Computed values

formula  symmetry  case  method  mean outward NN displacement Δr around the defect [Å]  largest host-atom relaxation distance [Å]
ordered Ge0.75Si0.25  P-6m2, hexagonal  V_Si[0] defect, 32 atoms per supercell  r2SCAN  -0.063  0.295